Computed values

ZnCdW2Se8 (P2) by AM05 (remark: doubtful: it includes the strain energy of another functional's geometry) → enthalpy of mixing ΔH_mix from the Pnc2 end members ZnWSe₄ and CdWSe₄ 4.441 meV atom⁻¹